DFT results

Formula; Symmetry; System; Theory; Remark; Principal ⁵⁵Mn hyperfine value (smallest in size) [MHz]; Principal ⁵⁵Mn hyperfine value (middle in size) [MHz]; Principal ⁵⁵Mn hyperfine value (largest in size) [MHz]; Core-polarization part of the isotropic ⁵⁵Mn hyperfine coupling [MHz]
wurtzite GaN; P63mc; B on Ga's site next to Mn on Ga's site, charge -1, spin 5/2, about C1 symmetry, nucleus: Mn with 4 N at 2.07 to 2.12 Å, part of the defect and with the most spin; HSE06; "transition-metal guests' couplings missed their lab check; the orbital term is left out, and may be large"; -105; -106; -107; -225